First-principles data

At the rev-vdW-DF2 level, MgGeO3 (P21/m, no. 11) shows a wavenumber of the lowest-lying optical phonon at the Brillouin zone centre (negative if imaginary) of 83.36 cm⁻¹.

At the PET-OMat-S (machine-learned potential) level, CoAg2Al2 (Imm2, no. 44) shows a wavenumber of the lowest-lying optical phonon at the Brillouin zone centre (negative if imaginary) of 95.08 cm⁻¹.

According to PET-OMat-S (machine-learned potential), Mo4IrRhCu2 (P4/mmm, no. 123) has a wavenumber of the lowest-lying optical phonon at the Brillouin zone centre (negative if imaginary) of 103.1 cm⁻¹.

According to MACE-MPA-0 (machine-learned potential), SnGe5Se5Te (P2/m, no. 10) has a wavenumber of the lowest-lying optical phonon at the Brillouin zone centre (negative if imaginary) of -72.90 cm⁻¹.

According to MACE-MPA-0 (machine-learned potential), InAl2C (P63/mmc, no. 194) has a wavenumber of the lowest-lying optical phonon at the Brillouin zone centre (negative if imaginary) of -36.24 cm⁻¹.

At the PET-OMat-S (machine-learned potential) level, Pd6S (R-3m, no. 166) shows a wavenumber of the lowest-lying optical phonon at the Brillouin zone centre (negative if imaginary) of -143.7 cm⁻¹.

According to PBEsol, Cd2Sn3O8 (C2/m) has a wavenumber of the lowest-lying optical phonon at the Brillouin zone centre (negative if imaginary) of 88.73 cm⁻¹.

At the r2SCAN+D3(BJ) level, C6H14O5 (C2, no. 5) shows a wavenumber of the lowest-lying optical phonon at the Brillouin zone centre (negative if imaginary) of 77.32 cm⁻¹.

According to PET-OMAD-S (machine-learned potential), zinc-blende GaSb (F-43m, no. 216) (-1.6% isotropic strain within the (001) plane) has a wavenumber of the lowest-lying optical phonon at the Brillouin zone centre (negative if imaginary) of 218.1 cm⁻¹.

According to PET-OMAD-S+D3(BJ) (machine-learned potential), Bi7SbSe12 (Pm, no. 6) has a wavenumber of the lowest-lying optical phonon at the Brillouin zone centre (negative if imaginary) of 27.46 cm⁻¹.

At the PBEsol level, Nb3Ru4Ag (I4/mmm, no. 139) shows a wavenumber of the lowest-lying optical phonon at the Brillouin zone centre (negative if imaginary) of 87.65 cm⁻¹.

At the MACE-MPA-0 (machine-learned potential) level, Hf2MoIn (P4/mmm, no. 123) shows a wavenumber of the lowest-lying optical phonon at the Brillouin zone centre (negative if imaginary) of 72.53 cm⁻¹.

According to PET-OMat-S (machine-learned potential), Ta3Nb2CN4 (P3m1, no. 156) has a wavenumber of the lowest-lying optical phonon at the Brillouin zone centre (negative if imaginary) of 79.45 cm⁻¹.

According to MACE-MPA-0 (machine-learned potential), YNiMn (Pmma, no. 51) (remark: doubtful: it relaxed to a cell whose proportions differ from the given one's by over 8%) has a wavenumber of the lowest-lying optical phonon at the Brillouin zone centre (negative if imaginary) of 86.89 cm⁻¹.

According to SevenNet-0 (machine-learned potential), CaRuNi3O8 (R-3m, no. 166) has a wavenumber of the lowest-lying optical phonon at the Brillouin zone centre (negative if imaginary) of -164.4 cm⁻¹.

According to PET-OMAD-S (machine-learned potential), Sc3Y2Al2N7 (R3m, no. 160) has a wavenumber of the lowest-lying optical phonon at the Brillouin zone centre (negative if imaginary) of 74.31 cm⁻¹.

At the PET-OMat-S (machine-learned potential) level, WMo3 (P2/m, no. 10) shows a wavenumber of the lowest-lying optical phonon at the Brillouin zone centre (negative if imaginary) of 133.8 cm⁻¹.

At the PBEsol level, K2AlH5 (P4/mmm, no. 123) shows a wavenumber of the lowest-lying optical phonon at the Brillouin zone centre (negative if imaginary) of 102.7 cm⁻¹.

At the r2SCAN level, La2WO6 (Pmn21) (-0.75% biaxial strain in the (001) plane) shows a wavenumber of the lowest-lying optical phonon at the Brillouin zone centre (negative if imaginary) of 41.18 cm⁻¹, a one-third of the trace of the high-frequency dielectric tensor of 4.324 and a directionally averaged long-wavelength refractive index of 2.079.

According to PBEsol, Zr4Co5Ag3Sn4 (P-43m) has a wavenumber of the lowest-lying optical phonon at the Brillouin zone centre (negative if imaginary) of 46.16 cm⁻¹.

At the SevenNet-l3i5 (machine-learned potential) level, YAsO4 (P21/c, no. 14) shows a wavenumber of the lowest-lying optical phonon at the Brillouin zone centre (negative if imaginary) of -68.31 cm⁻¹.

According to LDA, Sr2PtGe (R3m, no. 160) has a wavenumber of the lowest-lying optical phonon at the Brillouin zone centre (negative if imaginary) of 79.09 cm⁻¹.

According to PET-MAD-S 1.6+D3(BJ) (machine-learned potential), C5H5I3GaN (P21/c) has a wavenumber of the lowest-lying optical phonon at the Brillouin zone centre (negative if imaginary) of 13.46 cm⁻¹.

At the r2SCAN+D4 level, UBi2O6 (P-3m1, no. 164) shows a wavenumber of the lowest-lying optical phonon at the Brillouin zone centre (negative if imaginary) of 64.07 cm⁻¹, a one-third of the trace of the high-frequency dielectric tensor of 7.028, a directionally averaged long-wavelength refractive index of 2.651 and an optical anisotropy Δn (n_e − n_o) of -0.031.

According to r2SCAN, NbNi4Co (F-43m, no. 216) has a wavenumber of the lowest-lying optical phonon at the Brillouin zone centre (negative if imaginary) of 94.93 cm⁻¹.

According to PET-MAD-S 1.6 (machine-learned potential), In4AlN4Sb (R3m) has a wavenumber of the lowest-lying optical phonon at the Brillouin zone centre (negative if imaginary) of 21.42 cm⁻¹.

According to PBEsol, GaBN2 (R3m, no. 160) has a wavenumber of the lowest-lying optical phonon at the Brillouin zone centre (negative if imaginary) of 260.0 cm⁻¹, a one-third of the trace of the high-frequency dielectric tensor of 5.444, a directionally averaged long-wavelength refractive index of 2.333 and an optical anisotropy Δn (n_e − n_o) of 0.052.

According to PBEsol, Y2ScAlO6 (R-3, no. 148) (-1.6% uniaxial deformation along [0001]) has a wavenumber of the lowest-lying optical phonon at the Brillouin zone centre (negative if imaginary) of 123.0 cm⁻¹, a one-third of the trace of the high-frequency dielectric tensor of 4.536, a directionally averaged long-wavelength refractive index of 2.130 and an optical anisotropy Δn (n_e − n_o) of -0.132.

According to Stillinger-Weber (force field), Hg6S5Te (C2) has a wavenumber of the lowest-lying optical phonon at the Brillouin zone centre (negative if imaginary) of 56.56 cm⁻¹.

According to MACE-MPA-0 (machine-learned potential), Ti4Si3O (Cmmm, no. 65) has a wavenumber of the lowest-lying optical phonon at the Brillouin zone centre (negative if imaginary) of -25.41 cm⁻¹.

According to PET-MAD-S 1.6 (machine-learned potential), TiPd2Au4 (C2/m) has a wavenumber of the lowest-lying optical phonon at the Brillouin zone centre (negative if imaginary) of 72.02 cm⁻¹.

At the SevenNet-l3i5 (machine-learned potential) level, HgCdSSe (Cm, no. 8) shows a wavenumber of the lowest-lying optical phonon at the Brillouin zone centre (negative if imaginary) of 22.23 cm⁻¹.